Calculated properties

| Formula | Space group | Method | ΔH_mix relative to Zr2SSe3 (Pmn21) and Zr2TeSe3 (Pmn21) [meV atom⁻¹] |
|---|---|---|---|
| ordered ZrTe0.25S0.25Se1.5 | Pm | r2SCAN+D3(BJ) | 1.957 |